Mo₃WS₄Se₄ (space group Imm2), As on the S site (next to 2 Mo and 1 W), 25% As-doped | optB88-vdW | computed widest gap near the Fermi level: 0.597 eV | computed gap between filled and empty levels: 0.000 eV